Simulation summary

We ran r²SCAN on an O atom (bonded to 2 Ga and 1 Zn; 3.44 Å from the defect) at an O vacancy holding two H (charge 0; as two H on metals; the missing O was bonded to 2 In, 1 Ga and 1 Zn; nearest metals Ga at 1.8 Å, In at 2.2 Å, In at 2.3 Å, Zn at 2.3 Å and In at 3.6 Å) in amorphous InGaZnO₄ quenched at 270 K/ps (remark: not checked against measurements; a learned potential made the glass; with the core hole its sign may differ) and found that its ΔEB(O 1s, initial state) with respect to the pristine-film O average is 0.24 eV and its initial-state O 1s core-level binding energy shift relative to the same atom in the defect-free structure is -0.04 eV.